Ti₂FePtSb₂ in Fdd2, orthorhombic, Si substitutional on Sb (Si_{Sb}), 1 in 8 / mTASK (remark: doubtful: the moment doesn't fit the electron count, so bands are partly filled on this k-mesh) / net spin moment of the cell 0.667 μB / largest spin moment on one atom 2.340 μB